First-principles data

Compound, Space group, System, Theory, Remark, Total spin magnetic moment of the cell [μB]
otavite (CdCO3), R-3c, "B substituting for C, 25% B", mBJ, doubtful, 0.997